Simulation summary

We ran DFT-r2SCAN on an O atom (bonded to 4 In; 2.70 Å from the defect) at interstitial H (charge -1; as H on metal; nearest metals In at 1.9 Å, In at 1.9 Å, In at 2.8 Å, In at 3.0 Å and In at 3.3 Å) in indium gallium oxide (amorphous, 2 In per 1 Ga) (remark: not checked against measurements; a learned potential made the glass; usually not the lowest form at this charge; includes a lasting rearrangement of the glass; without the cell's charged background, about 0.2 eV higher per unit of positive charge; with the core hole its sign may differ) and found that its O 1s binding energy shift without final-state effects, relative to the O average in the defect-free film is -0.03 eV and its initial-state O 1s core-level binding energy shift relative to the same atom in the defect-free structure is 0.30 eV.